Computed values

r2SCAN+rVV10 run on PtSe2Br2, neutral Se monovacancy in a sheet, 20-atom supercell, referenced to the pure elements (remark: doubtful: it includes the strain energy of another functional's geometry) finished: ΔE_f = 2.22 eV
WC run on Zn4Ni3 in P6_3/m, neutral interstitial C atom, Ni-rich case, periodic cell with 28 atoms (remark: doubtful: it includes the strain energy of another functional's geometry) finished: ΔE_f = 2.03 eV
hybrid DFT (HSE06) run on GaAu2Ba5 in I4/mcm, neutral Au-on-Ga antisite defect, 32-atom supercell, referenced to the pure elements (remark: doubtful: it includes the strain energy of another functional's geometry) finished: ΔE_f = -0.69 eV
DFT (PBEsol) run on ordered In0.75Ga0.25As0.75Sb0.25 in P1, neutral interstitial Ga, 32-atom supercell, referenced to the pure elements finished: ΔE_f = 1.50 eV
PET-OMat-S (machine-learned potential) run on NiCo2Ta in P4/mmm, neutral Ni monovacancy, 32-atom supercell, referenced to the pure elements finished: ΔE_f = 2.24 eV
MACE-MPA-0 (machine-learned potential) run on ilmenite cadmium metastannate, neutral Cd-on-Sn antisite defect, 40-atom supercell, referenced to the pure elements finished: ΔE_f = 4.32 eV
PET-OMat-S (machine-learned potential) run on ordered In0.375Ga0.5Al0.125N in R3m, neutral In monovacancy (site 3 of 3), 48-atom supercell, referenced to the pure elements finished: ΔE_f = 5.58 eV
hybrid DFT (HSE06) run on Ag5Au2Pd in Pbam, neutral Au-on-Pd antisite defect, 32-atom supercell, referenced to the pure elements (remark: doubtful: it includes the strain energy of another functional's geometry) finished: ΔE_f = 0.41 eV
SevenNet-0 (machine-learned potential) run on Pb3Sn2SeTe4 in Cm, neutral Pb vacancy (site 2 of 3), 30-atom cell, from the pure elements finished: ΔE_f = 0.81 eV
r2SCAN+D3(BJ)+SOC run on Sn2AuZr6 in P31m, neutral Au-on-Zr antisite defect (13-fold site), 27-atom supercell, referenced to the pure elements (remark: doubtful: it includes the strain energy of another functional's geometry) finished: ΔE_f = 1.48 eV
SOGGA run on Al3Ga4MgBa2 in P-4m2, neutral Ba monovacancy, 30-atom supercell, referenced to the pure elements (remark: doubtful: it includes the strain energy of another functional's geometry) finished: ΔE_f = 3.73 eV
r2SCAN+D3(BJ) run on ScInGaN3 in P3m1, neutral Ga vacancy (site 2 of 2), 36-atom cell, from the pure elements finished: ΔE_f = 6.53 eV